{"compound": "interstitial C at the Σ7 (321)[-111] symmetric tilt grain boundary in bcc W", "system": "one C atom per 0.38 nm² of boundary, pulled along its normal at 0 K with the lateral lattice held, 60-site bicrystal 5.5 Å across at its narrowest with boundaries 13 Å apart", "method": "r2SCAN meta-GGA", "mean in-plane stress at the peak normal stress, tension positive [GPa]": 19.2, "τb at peak σn [GPa]": 0.0}